gas-phase reaction TiEt4 + HF → TiEt3F + C2H6
functional: transition-state theory on ωB97M-V
remark: not checked against measurements; the reactants first form a complex; the barrier from the reactants' complex may be much higher
log10 of the pseudo-first-order rate constant in s⁻¹ at 100 Pa of co-reactant and 200 °C: 2.9
log10 of the pseudo-first-order rate constant in s⁻¹ at 100 Pa of co-reactant and 300 °C: 2.8
log10 of the pseudo-first-order rate constant in s⁻¹ at 100 Pa of co-reactant and 400 °C: 2.7

gas-phase reaction AsCl3 + H2O → AsCl2(OH) + HCl
functional: transition-state theory on ωB97M(2)//PBE0-D3(BJ)
remark: not checked against measurements; the barrier from the reactants' complex may be much higher
log10 of the pseudo-first-order rate constant in s⁻¹ at 100 Pa of co-reactant and 200 °C: -4.9
log10 of the pseudo-first-order rate constant in s⁻¹ at 100 Pa of co-reactant and 300 °C: -3.6
log10 of the pseudo-first-order rate constant in s⁻¹ at 100 Pa of co-reactant and 400 °C: -2.7

gas-phase reaction MgEt2 + NH3 → MgEt(NH2) + C2H6
functional: transition-state theory on ωB97M(2)//PBE0-D3(BJ)
remark: not checked against measurements; the barrier from the reactants' complex may be much higher
log10 of the pseudo-first-order rate constant in s⁻¹ at 100 Pa of co-reactant and 200 °C: 1.2
log10 of the pseudo-first-order rate constant in s⁻¹ at 100 Pa of co-reactant and 300 °C: 1.4
log10 of the pseudo-first-order rate constant in s⁻¹ at 100 Pa of co-reactant and 400 °C: 1.7

gas-phase reaction SnMe(NMe2)3 + H2O → Sn(NMe2)3(OH) + CH4
functional: transition-state theory on ωB97M(2)//PBE0-D3(BJ)
remark: not checked against measurements; the barrier from the reactants' complex may be much higher
log10 of the pseudo-first-order rate constant in s⁻¹ at 100 Pa of co-reactant and 200 °C: -13.2
log10 of the pseudo-first-order rate constant in s⁻¹ at 100 Pa of co-reactant and 300 °C: -10.5
log10 of the pseudo-first-order rate constant in s⁻¹ at 100 Pa of co-reactant and 400 °C: -8.5

gas-phase reaction La(NMe2)3 + NH3 → La(NH2)(NMe2)2 + HNMe2
functional: transition-state theory on CCSD(T)//PBE0-D3(BJ)
remark: not checked against measurements; the saddle lies below the separated products; the reactants first form a complex; the barrier from the reactants' complex may be much higher
log10 of the pseudo-first-order rate constant in s⁻¹ at 100 Pa of co-reactant and 200 °C: 6.5
log10 of the pseudo-first-order rate constant in s⁻¹ at 100 Pa of co-reactant and 300 °C: 5.9
log10 of the pseudo-first-order rate constant in s⁻¹ at 100 Pa of co-reactant and 400 °C: 5.4

gas-phase reaction SiMe(OMe)3 + H2O → SiMe(OH)(OMe)2 + MeOH
functional: transition-state theory on r2SCAN-D4//PBE0-D3(BJ)
remark: not checked against measurements; the barrier from the reactants' complex may be much higher
log10 of the pseudo-first-order rate constant in s⁻¹ at 100 Pa of co-reactant and 200 °C: -8.3
log10 of the pseudo-first-order rate constant in s⁻¹ at 100 Pa of co-reactant and 300 °C: -6.6
log10 of the pseudo-first-order rate constant in s⁻¹ at 100 Pa of co-reactant and 400 °C: -5.4

gas-phase reaction SiHMe(OEt)2 + H2O → SiHMe(OH)(OEt) + EtOH
functional: transition-state theory on PBE0-D3(BJ)
remark: not checked against measurements; the barrier from the reactants' complex may be much higher
log10 of the pseudo-first-order rate constant in s⁻¹ at 100 Pa of co-reactant and 200 °C: -8.0
log10 of the pseudo-first-order rate constant in s⁻¹ at 100 Pa of co-reactant and 300 °C: -6.4
log10 of the pseudo-first-order rate constant in s⁻¹ at 100 Pa of co-reactant and 400 °C: -5.2

gas-phase reaction Ir(iPr-amd)(CO)2 + NH3 → Ir(NH2)(CO)2 + HiPr-amd, iPr-amd: N,N'-diisopropylacetamidinato
functional: transition-state theory on PBE0-D3(BJ)
remark: not checked against measurements; the saddle lies below the separated products; the barrier from the reactants' complex may be much higher
log10 of the pseudo-first-order rate constant in s⁻¹ at 100 Pa of co-reactant and 200 °C: -5.5
log10 of the pseudo-first-order rate constant in s⁻¹ at 100 Pa of co-reactant and 300 °C: -2.9
log10 of the pseudo-first-order rate constant in s⁻¹ at 100 Pa of co-reactant and 400 °C: -1.1

the gas-phase reaction Pt(MeCp)Me3 + SiH4 → Pt(MeCp)HMe2 + SiH3Me
functional: transition-state theory on PBE0-D3(BJ)
remark: not checked against measurements; oxidative addition wasn't searched
log10 of the pseudo-first-order rate constant in s⁻¹ at 100 Pa of co-reactant and 200 °C: -14.8
log10 of the pseudo-first-order rate constant in s⁻¹ at 100 Pa of co-reactant and 300 °C: -11.8
log10 of the pseudo-first-order rate constant in s⁻¹ at 100 Pa of co-reactant and 400 °C: -9.8

the gas-phase reaction MoOCl4 + NH3 → MoOCl3(NH2) + HCl
functional: transition-state theory on PBE0-D3(BJ)//ωB97M-V
remark: not checked against measurements; the barrier from the reactants' complex may be much higher
log10 of the pseudo-first-order rate constant in s⁻¹ at 100 Pa of co-reactant and 200 °C: -4.1
log10 of the pseudo-first-order rate constant in s⁻¹ at 100 Pa of co-reactant and 300 °C: -3.0
log10 of the pseudo-first-order rate constant in s⁻¹ at 100 Pa of co-reactant and 400 °C: -2.2

gas-phase reaction WCl6 + H2 → WHCl5 + HCl
functional: transition-state theory on PBE0-D3(BJ)
remark: not checked against measurements
log10 of the pseudo-first-order rate constant in s⁻¹ at 100 Pa of co-reactant and 200 °C: -8.8
log10 of the pseudo-first-order rate constant in s⁻¹ at 100 Pa of co-reactant and 300 °C: -6.5
log10 of the pseudo-first-order rate constant in s⁻¹ at 100 Pa of co-reactant and 400 °C: -4.8

gas-phase reaction SiH2Me2 + HF → SiH2MeF + CH4
functional: transition-state theory on ωB97M(2)//PBE0-D3(BJ)
remark: not checked against measurements; the barrier from the reactants' complex may be much higher
log10 of the pseudo-first-order rate constant in s⁻¹ at 100 Pa of co-reactant and 200 °C: -13.5
log10 of the pseudo-first-order rate constant in s⁻¹ at 100 Pa of co-reactant and 300 °C: -10.6
log10 of the pseudo-first-order rate constant in s⁻¹ at 100 Pa of co-reactant and 400 °C: -8.5